First-principles data

| Compound | Space group | System | Method | Result |
|---|---|---|---|---|
| HfIrIn | P-62m | - | r2SCAN meta-GGA | lattice constant a 7.690 Å; lattice constant c 3.246 Å |
| silver aluminum diselenide(11-20) surface | P3m1 | 5.6 Å film | r2SCAN meta-GGA | surface energy 0.41 J/m² |